Calculated properties

beta-Zn(OH)Cl was studied in r2SCAN+rVV10, where its magnetic moment equals 0.00 μ_B/atom.
Within r2SCAN+rVV10, InGa7Sb8 (space group F-43m) is found to have a magnetic moment of 0.00 μ_B/atom.